Q: What does HSE06 give for NaSrHfNbO6 [F-43m, #216]?
A: The magnetic moment is 0.0 μB/atom.

Q: What does r2SCAN give for Ti35W intermetallic [P-6m2, #187]?
A: The magnetic moment is 0.0 μB/atom.